Formula & Theory & Remark & Result \\
\hline
a single W adatom on Cu(110) & transition-state theory on r²SCAN+rVV10 & this method missed its lab check on barriers; the adatom is metastable, as it's lower once it enters or rearranges the surface; functionals disagree on its spin; the prefactor is assumed, and may be tenfold off; only a scale, as the barrier is under 3 kT & rate per path of hopping in the easiest direction (250 °C) 3.3e+11 s⁻¹; rate per path of hopping in the easiest direction (400 °C) 5.5e+11 s⁻¹ \\
a single Ir adatom on Ru(0001) under 3% of biaxial compression & transition-state theory on r²SCAN+rVV10 & not checked against measurements & rate per path of hopping in the easiest direction (25 °C) 470000 s⁻¹; rate per path of hopping in the easiest direction (100 °C) 1.1e+07 s⁻¹; rate per path of hopping in the easiest direction (250 °C) 3.6e+08 s⁻¹; rate per path of hopping in the easiest direction (400 °C) 2.6e+09 s⁻¹ \\
single Co adatom on 1 ML pseudomorphic W/Mo(110) & transition-state theory on PBEsol with r²SCAN+rVV10's prefactor & not checked against measurements; functionals disagree on its spin; the added element's arrangement is assumed & rate per path of hopping in the easiest direction (25 °C) 41 s⁻¹; rate per path of hopping in the easiest direction (100 °C) 6200 s⁻¹; rate per path of hopping in the easiest direction (250 °C) 1.9e+06 s⁻¹; rate per path of hopping in the easiest direction (400 °C) 4.5e+07 s⁻¹ \\
single Mo adatom on 1 ML pseudomorphic Ag/W(110) & transition-state theory on PBEsol with r²SCAN+rVV10's prefactor & not checked against measurements; the clean slab's structure differs between functionals; the added element's arrangement is assumed & rate per path of hopping in the easiest direction (25 °C) 5.2e+07 s⁻¹; rate per path of hopping in the easiest direction (100 °C) 4.1e+08 s⁻¹; rate per path of hopping in the easiest direction (250 °C) 4.4e+09 s⁻¹; rate per path of hopping in the easiest direction (400 °C) 1.6e+10 s⁻¹ \\
one Cu adatom on the Ta(110) surface biaxially compressed by 3% & transition-state theory on PBEsol with r²SCAN+rVV10's prefactor & not checked against measurements & rate per path of hopping in the easiest direction (25 °C) 6.5e+06 s⁻¹; rate per path of hopping in the easiest direction (100 °C) 7.6e+07 s⁻¹; rate per path of hopping in the easiest direction (250 °C) 1.2e+09 s⁻¹; rate per path of hopping in the easiest direction (400 °C) 5.9e+09 s⁻¹ \\